First-principles data

We ran PBEsol on a (100) thin film of FeGe2 (thickness ≈ 9 Å, Si substituted for the outermost Ge) and found that its work function is 4.83 eV.
When the (110) surface of BaCa2Mg [P4mm] (5.8 Å film) is calculated with r2SCAN, the work function is 2.59 eV.
We ran HISS+SOC on the tetragonal LaIr2GeP (1 0 0) surface [P4/nmm, #129] (6.2 Å slab) and found that its work function is 4.08 eV.
When the CrB-type SrGe (0 0 1) surface (18.6 Å slab) is calculated with r2SCAN, the work function is 2.73 eV.